Computed values

r2SCAN+rVV10 with HSE06 band edges gives pyroxene-type BiGaO₃(100)/cubic Sc₂O₃(100) a valence offset (film less substrate) of 1.51 eV and a conduction offset (film less substrate) of -1.24 eV. r2SCAN+rVV10 with HSE06 band edges gives cubic NaCl(100)/defect chalcopyrite ZnIn₂Se₄(100) a valence offset (film less substrate) of -0.875 eV and a conduction offset (film less substrate) of 3.99 eV.